Q: What does PBEsol+SOC give for FePt<sub>2</sub>Ni (space group #65)?
A: The density of states within about 0.4 eV of the Fermi level is 1.011 states/eV per atom, the largest spin moment on one atom is 3.135 μB and the largest orbital moment on one atom, in size is 0.086 μB.

Task: estimate the GGA-PBEsol result for ordered Sn<sub>0.875</sub>Ge<sub>0.125</sub> (space group #8).
Answer: density of states within about 0.4 eV of the Fermi level 0.134 states/eV per atom and energy of mixing from Ge and Sn in the P63/mmc structure 23.02 meV/atom

Q: What does HSE give for FrPtClF<sub>5</sub> (space group #8) (remark: doubtful: it relaxed to a cell whose proportions differ from the given one's by over 8%)?
A: The density of states within about 0.4 eV of the Fermi level is 0.411 states/eV per atom, the highest zone-centre vibration of the computed cell is 621.5 cm⁻¹ and the energy of mixing from FrPtF6 and FrPtCl6 in the R-3m structure is -18.47 meV/atom.

Task: estimate the GGA-PBEsol result for ordered La<sub>3</sub>Al<sub>1.5</sub>Ga<sub>0.5</sub>Ge (space group #5).
Answer: density of states within about 0.4 eV of the Fermi level 0.951 states/eV per atom, highest zone-centre vibration of the computed cell 284.4 cm⁻¹ and energy of mixing from La2AlGa and La2AlGe in the Amm2 structure -1.932 meV/atom

Q: What does HSE give for L12 VCo<sub>3</sub>?
A: The density of states within about 0.4 eV of the Fermi level is 0.358 states/eV per atom.

Task: estimate the DFT-LDA result for A15 W<sub>3</sub>Si.
Answer: density of states within about 0.4 eV of the Fermi level 0.421 states/eV per atom

Q: What does DFT-LDA give for ordered Mg<sub>0.75</sub>Cd<sub>0.25</sub>Ge<sub>2</sub> (space group #166)?
A: The density of states within about 0.4 eV of the Fermi level is 0.265 states/eV per atom and the energy of mixing from MgGe2 and CdGe2 in the R-3m structure is 1.832 meV/atom.

Task: estimate the HSE result for YAuCuIn (space group #44).
Answer: density of states within about 0.4 eV of the Fermi level 0.299 states/eV per atom

Q: What does r²SCAN give for Cr5Mn (space group Cmmm) (remark: doubtful: two programs disagree under PBEsol)?
A: The density of states within about 0.4 eV of the Fermi level is 0.518 states/eV per atom and the largest spin moment on one atom is 3.554 μB.

Q: What does PBEsol+SOC give for MnCdZnO<sub>3</sub> (space group #164) (remark: not the ground state)?
A: The density of states within about 0.4 eV of the Fermi level is 0.256 states/eV per atom, the largest spin moment on one atom is 4.390 μB and the largest orbital moment on one atom, in size is 0.001 μB.

Q: What does DFT-LDA give for iron dinitride (space group #58)?
A: The density of states within about 0.4 eV of the Fermi level is 0.881 states/eV per atom, the spin polarisation near the Fermi level is -8.16 % and the largest spin moment on one atom is 0.069 μB.

Q: What does GGA-PBEsol give for Y6Cr2InN3 (space group C2/m) (remark: not the ground state)?
A: The density of states within about 0.4 eV of the Fermi level is 0.684 states/eV per atom, the spin polarisation near the Fermi level is 5.84 %, the shear modulus (Hill average) is 44.32 GPa, the Young's modulus (Hill average) is 111.4 GPa, the highest zone-centre vibration of the computed cell is 430.0 cm⁻¹ and the largest spin moment on one atom is 4.032 μB.

Q: What does DFT-LDA give for Fe<sub>9</sub>Sn<sub>2</sub>Si (space group #71)?
A: The density of states within about 0.4 eV of the Fermi level is 1.030 states/eV per atom, the spin polarisation near the Fermi level is -11.96 % and the largest spin moment on one atom is 2.504 μB.

Task: estimate the GGA-PBEsol result for Sn<sub>7</sub>Ge<sub>6</sub>PbSi<sub>2</sub> (space group #6).
Answer: density of states within about 0.4 eV of the Fermi level 0.119 states/eV per atom and energy of mixing from Sn7Ge6Si3 and Sn7Ge6Pb3 in the Pm structure 16.10 meV/atom

Task: estimate the r²SCAN result for SnMoO<sub>4</sub> (space group #109) (remark: not the ground state).
Answer: density of states within about 0.4 eV of the Fermi level 0.158 states/eV per atom, spin polarisation near the Fermi level 99.41 % and largest spin moment on one atom 1.317 μB

Task: estimate the r2SCAN+D3(BJ) result for ZrTi3N2 (space group Imma) (at 8 GPa).
Answer: density of states within about 0.4 eV of the Fermi level 0.465 states/eV per atom

Q: What does HSE12s give for Zr3N (space group P6322)?
A: The density of states within about 0.4 eV of the Fermi level is 0.433 states/eV per atom.

Q: What does GGA-PBEsol give for ordered Hf<sub>0.5</sub>Zr<sub>0.5</sub>Ti<sub>4</sub>Mn (space group #2)?
A: The density of states within about 0.4 eV of the Fermi level is 1.005 states/eV per atom, the shear modulus (Hill average) is 59.05 GPa, the Young's modulus (Hill average) is 153.9 GPa, the highest zone-centre vibration of the computed cell is 286.0 cm⁻¹, the energy of mixing from ZrTi4Mn and HfTi4Mn in the C2/m structure is 0.010 meV/atom and the Poisson's ratio (Hill average) is 0.303.

Q: What does N12 give for Zr<sub>3</sub>CuAu<sub>5</sub>Al<sub>3</sub> (space group #44)?
A: The density of states within about 0.4 eV of the Fermi level is 0.314 states/eV per atom.

Task: estimate the r2SCAN+rVV10 result for TiCo2Ge (space group I4/mmm).
Answer: density of states within about 0.4 eV of the Fermi level 0.213 states/eV per atom, spin polarisation near the Fermi level 94.32 % and largest spin moment on one atom 1.179 μB

Task: estimate the GGA-PBEsol result for Sr3Hf2TiPt6 (space group Cmmm).
Answer: density of states within about 0.4 eV of the Fermi level 0.585 states/eV per atom, shear modulus (Hill average) 39.68 GPa, Young's modulus (Hill average) 105.6 GPa, highest zone-centre vibration of the computed cell 234.7 cm⁻¹, energy of mixing from SrHfPt2 and SrTiPt2 in the P4/mmm structure 4.769 meV/atom and Poisson's ratio (Hill average) 0.331

Q: What does rev-vdW-DF2 give for ordered Sn<sub>0.4</sub>Ge<sub>0.6</sub> (space group #160)?
A: The density of states within about 0.4 eV of the Fermi level is 0.104 states/eV per atom.

Task: estimate the LAK result for CaAgCuSi2 (space group F222).
Answer: density of states within about 0.4 eV of the Fermi level 0.290 states/eV per atom

Q: What does r²SCAN give for Al<sub>3</sub>N<sub>2</sub>As (space group #156) (with the lattice vectors of Al<sub>3</sub>N<sub>2</sub>P)?
A: The density of states within about 0.4 eV of the Fermi level is 0.095 states/eV per atom.